## Sn-doped, O-deficient polar orthorhombic Pca2_1 ZrO₂ with Sn on 6.25% of cation sites and uncompensated vacancies on 1.56% of O sites, cell relaxed to zero stress, single Zr₃₀Sn₂O₆₃ SQS, all units switched together through Pbcm, oxygen penetrating the cation planes
HSE06 on r²SCAN+rVV10 geometries results
remark: not checked against measurements
activation barrier for ferroelectric switching: 154.8 meV per formula unit

## AuAl2 (Fm-3m), F trapped at a vacancy of Au, F next to 2 Al, including the vacancy's formation, F taken from F2 gas, removed Au referred to the pure element
r²SCAN+rVV10 on rescaled r²SCAN geometries results
remark: not checked against measurements
dissolution energy neglecting zero-point vibrations: -0.87 eV
dissolution energy with r2SCAN zero-point correction: -0.85 eV

## amorphous mixed oxide of indium, gallium and zinc in the atomic proportions 2:1:2, O atom (bonded to 2 In and 2 Zn; 3.49 Å from the defect) at an O vacancy holding one H (charge +1; as H on metal; the missing O was bonded to 3 In and 1 Zn; nearest metals Zn at 1.8 Å, In at 2.2 Å, In at 2.4 Å, In at 2.6 Å and In at 3.2 Å)
r2SCAN results
remark: not checked against measurements; a learned potential made the glass; without the cell's charged background, about 0.2 eV higher per unit of positive charge; with the core hole its sign may differ
O 1s BE shift (initial state only) vs. mean O BE of the defect-free film: -0.04 eV
change in the atom's initial-state O 1s binding energy on introducing the defect: 0.03 eV

## a-TiO₂ with a surface OH coverage of 4.1 per nm², reaction [C6H6N]* + Ru(tmm)(CO)3 → [C6H6N]Ru(tmm)(CO)2* + CO (Ru(tmm)(CO)3 = tricarbonyl(trimethylenemethane)ruthenium) at a full inhibitor layer of aniline (bound by aniline + OH* → C6H6N* + H2O; 2.7 per nm²), less one molecule per cell,, in-plane cell area 1.46 nm², pressure of the gas 10 Pa
transition-state theory on rev-vdW-DF2//r²SCAN+rVV10 results
remark: not checked against measurements; from a constrained structure, not a true saddle; one patch of a glass that a learned potential made; with estimated vibrations
log10 of net reaction events per site per second at 150 °C, disregarding competing reactions: -16.0
log10 of net reaction events per site per second at 250 °C, disregarding competing reactions: -13.1
log10 of net reaction events per site per second at 350 °C, disregarding competing reactions: -11.1